First-principles data

| formula | symmetry | system | theory | remark | result |
|---|---|---|---|---|---|
| CoPt2W | Cmcm | at 4 GPa | r2SCAN+rVV10 | doubtful | M_orb for the most magnetic atomic species 0.059 μB |
| Pt3Co | Pm-3m | under uniaxial strain of -1% in the [001] direction | WC | - | M_orb for the most magnetic atomic species 0.060 μB |
| gamma-MnS | P63mc | at 4.5 GPa | PBEsol | not the ground state | M_orb for the most magnetic atomic species 0.013 μB |
| Mn2FeAs | F-43m | +3% biaxial strain in the (110) plane | PBEsol | doubtful | M_orb for the most magnetic atomic species 0.016 μB; energy difference ΔE with respect to the unstrained lattice 21.01 meV atom⁻¹; half-trace of the in-plane stress tensor (compression negative) 9.384 GPa |
| Al2Fe5Cr | I4/mmm | - | LDA | - | M_orb for the most magnetic atomic species 0.018 μB; Poisson's ratio from the Hill-averaged bulk and shear moduli 0.286; longitudinal acoustic velocity (polycrystalline average) 7.217 km s⁻¹; polycrystalline transverse sound velocity 3.952 km s⁻¹; elastic Debye temperature θ_D 597.1 K |
| L12 CrPt3 | Pm-3m | -1.5% biaxial strain in the (110) plane | PBEsol | - | M_orb for the most magnetic atomic species 0.129 μB; energy difference ΔE with respect to the unstrained lattice 9.338 meV atom⁻¹; half-trace of the in-plane stress tensor (compression negative) -6.875 GPa |
| AgPt2Fe | P4/mmm | in the FePt2Zn lattice | LDA | - | M_orb for the most magnetic atomic species 0.063 μB |
| MoMnFeZn | F-43m | - | PBEsol | - | M_orb for the most magnetic atomic species 0.021 μB |
| Fe3Zn | R-3m | - | PBEsol | - | M_orb for the most magnetic atomic species 0.033 μB |
| B2 FeCo | - | (110) in-plane biaxial strain of +4.5%, no out-of-plane cell relaxation | PBEsol | - | M_orb for the most magnetic atomic species 0.061 μB; energy difference ΔE with respect to the unstrained lattice 62.02 meV atom⁻¹; half-trace of the in-plane stress tensor (compression negative) 18.22 GPa |
| GaHf4V3 | Pmmm | - | r2SCAN | doubtful | M_orb for the most magnetic atomic species -0.122 μB |
| AlFeCo | I4mm | - | PBEsol | - | M_orb for the most magnetic atomic species 0.045 μB |
| LaFe2Ge | P63/mmc | - | r2SCAN | doubtful | M_orb for the most magnetic atomic species 0.056 μB |
| MnFe3Co3Pt | P4mm | - | LDA | not the ground state; doubtful | M_orb for the most magnetic atomic species 0.081 μB; Poisson's ratio from the Hill-averaged bulk and shear moduli 0.227 |
| FeMnSe2 | P-4m2 | - | rev-vdW-DF2 | - | M_orb for the most magnetic atomic species 0.024 μB |
| Al2Ir3Mn | P4/mmm | - | PBEsol | not the ground state; doubtful | M_orb for the most magnetic atomic species 0.058 μB |
| MnCo2Sn | Fm-3m | +2% uniaxial strain along [110] | PBEsol | - | M_orb for the most magnetic atomic species 0.020 μB; energy difference ΔE with respect to the unstrained lattice 3.504 meV atom⁻¹; uniaxial stress σ (positive in tension) 4.556 GPa |
| Al4Co3 | I4/mmm | (001) biaxial strain, ε = -0.75% | r2SCAN | doubtful | M_orb for the most magnetic atomic species 0.041 μB; energy difference ΔE with respect to the unstrained lattice 0.979 meV atom⁻¹; half-trace of the in-plane stress tensor (compression negative) -1.601 GPa |
| SnGaMn6 | P4/mmm | - | r2SCAN | not the ground state; doubtful | M_orb for the most magnetic atomic species 0.003 μB |
| CoIrHfSc | F-43m | (110) biaxial strain, ε = +2% | PBEsol | - | M_orb for the most magnetic atomic species 0.047 μB; energy difference ΔE with respect to the unstrained lattice 9.485 meV atom⁻¹; half-trace of the in-plane stress tensor (compression negative) 4.806 GPa |
| NiCoFeMn | I-4m2 | at 12 GPa | PBEsol | - | M_orb for the most magnetic atomic species 0.040 μB |
| GaNiPtRh | F-43m | - | LDA | - | M_orb for the most magnetic atomic species 0.038 μB |
| AlNiRhMn | Pmmm | - | r2SCAN | - | M_orb for the most magnetic atomic species 0.009 μB; Poisson's ratio from the Hill-averaged bulk and shear moduli 0.292; longitudinal acoustic velocity (polycrystalline average) 6.129 km s⁻¹; polycrystalline transverse sound velocity 3.322 km s⁻¹; elastic Debye temperature θ_D 470.3 K |
| Fe2CoNi | I4/mmm | - | PBEsol | - | M_orb for the most magnetic atomic species 0.051 μB |